Calculated properties

NEt3 adsorbed on hydroxylated monoclinic ZrO2(-111), with 4.5 bridging OH per nm² (coverage 0.75 per nm², intact) was studied in r2SCAN+rVV10, where its adsorbate charge state from Bader charge analysis (net charge, electron gain negative) equals 0.03 e and its ΔE_vac on adsorption equals -0.46 eV.
H2 on Ru(0001) in the presence of preadsorbed EtCp (1.3 ligands/nm²) (1.59 nm² surface supercell) was studied in rev-vdW-DF2 (remark: an adsorbed state may be short-lived), where its sum of net atomic Bader charges over the adsorbate equals -0.08 e, its adsorbate-induced work function change equals -0.07 eV and its highest-frequency harmonic mode of the adsorbate equals 2122 cm-1.
Within rev-vdW-DF2, CH4 on the (111) surface of rhodium precovered with 7.9 CH3 species per nm² (1.01 nm² surface supercell) (remark: the search may have missed a lower arrangement of the layer) is found to have a sum of net atomic Bader charges over the adsorbate of -0.01 e, an adsorbate-induced work function change of -0.02 eV and a highest-frequency harmonic mode of the adsorbate of 3059 cm-1.
Al(CH3) on Al/Ni-terminated NiAl(110) in the presence of preadsorbed chlorine (7.5 × 10¹⁴ atoms/cm²) (0.94 nm² surface supercell) was studied in rev-vdW-DF2, where its sum of net atomic Bader charges over the adsorbate equals 1.44 e, its adsorbate-induced work function change equals 0.02 eV and its highest-frequency harmonic mode of the adsorbate equals 3029 cm-1.
Within rev-vdW-DF2, CHCC adsorbed on Al-terminated θ-CuAl2(001) (remark: the surface itself rearranges) is found to have a sum of net atomic Bader charges over the adsorbate of -2.35 e, a ΔΦ upon adsorption (1 adsorbate per 1.46 nm²) of 0.05 eV and a highest-frequency harmonic mode of the adsorbate of 3004 cm-1.
N2 on TiN(111) with the next N layer replaced by a full layer of O (associative (non-dissociative) adsorption at 1.08 nm⁻²) was studied in r2SCAN+rVV10 (remark: an idealized termination), where its adsorbate charge state from Bader charge analysis (net charge, electron gain negative) equals 0.00 e and its work function shift upon adsorption equals -0.01 eV.
Within rev-vdW-DF2, the carbon adatom on γ-phase TiAl(110) with Al as the outermost layer is found to have a sum of net atomic Bader charges over the adsorbate of -2.17 e, a ΔΦ upon adsorption (1 adsorbate per 1.37 nm²) of -0.03 eV and a highest-frequency harmonic mode of the adsorbate of 596 cm-1.
HNMe2 adsorbed on bare C54-TiSi2(001) (associative (non-dissociative) adsorption at 0.64 nm⁻²) was studied in r2SCAN+rVV10 (remark: the thin slab distorts; the surface is metastable, as it has a lower form), where its adsorbate charge state from Bader charge analysis (net charge, electron gain negative) equals 0.00 e and its work function shift upon adsorption equals -0.54 eV.
AlCl3 adsorbed on bare 4H-SiC(11-20) (coverage 0.93 per nm², intact) was studied in r2SCAN+rVV10, where its adsorbate charge state from Bader charge analysis (net charge, electron gain negative) equals -0.02 e and its ΔE_vac on adsorption equals 0.08 eV.
Within rev-vdW-DF2, SiOC(CH3)(CHC(CH3)(O)) adsorbed on Co/Si-terminated CoSi(100) (remark: some starts fell apart, so it may be short-lived) is found to have a sum of net atomic Bader charges over the adsorbate of -0.64 e, a ΔΦ upon adsorption (1 adsorbate per 1.17 nm²) of -0.44 eV and a highest-frequency harmonic mode of the adsorbate of 3066 cm-1.
CH3CH(CH3)O(ads) on Ir(111) was studied in rev-vdW-DF2, where its sum of net atomic Bader charges over the adsorbate equals -0.37 e, its ΔΦ upon adsorption (1 adsorbate per 1.03 nm²) equals -0.94 eV and its highest-frequency harmonic mode of the adsorbate equals 3019 cm-1.
Within r2SCAN+rVV10, TeEt2 adsorbed on hydroxylated α-Al2O3(0001), with 15.3 bridging OH per nm² (associative (non-dissociative) adsorption at 0.73 nm⁻²) is found to have an adsorbate charge state from Bader charge analysis (net charge, electron gain negative) of 0.04 e and a ΔE_vac on adsorption of 0.07 eV.
AlMe3 adsorbed on bare monoclinic HfO2(-111) (associative (non-dissociative) adsorption at 0.76 nm⁻²) was studied in r2SCAN+rVV10, where its adsorbate charge state from Bader charge analysis (net charge, electron gain negative) equals 0.13 e and its ΔE_vac on adsorption equals 0.23 eV.
AlH(Me-amd)* on Ni(111) (Me-amd: N,N'-dimethylacetamidinate) was studied in rev-vdW-DF2 (remark: some starts fell apart, so it may be short-lived), where its sum of net atomic Bader charges over the adsorbate equals 0.39 e, its ΔΦ upon adsorption (1 adsorbate per 0.85 nm²) equals -1.16 eV and its highest-frequency harmonic mode of the adsorbate equals 3042 cm-1.
MoOF adsorbed on the Mo(110) surface precovered with 8.9 × 10^14 C atoms/cm² (1.12 nm² surface supercell) was studied in rev-vdW-DF2 (remark: the surface itself rearranges; the layer rearranges into a higher form than its reference, and a lower one may exist; an adsorbed state may be short-lived; the layer has a lower arrangement that the search missed; may include a further rebuilding of the surface), where its sum of net atomic Bader charges over the adsorbate equals -0.74 e, its adsorbate-induced work function change equals -0.31 eV and its highest-frequency harmonic mode of the adsorbate equals 465 cm-1.
CH2F2 adsorbate on the (101) surface of α-cristobalite SiO2 bearing 2.4 Me3SiO– and 2.4 OH groups per nm² (associative (non-dissociative) adsorption at 0.61 nm⁻²) was studied in r2SCAN+rVV10 (remark: one of several forms of this termination), where its adsorbate charge state from Bader charge analysis (net charge, electron gain negative) equals -0.02 e and its ΔE_vac on adsorption equals 0.15 eV.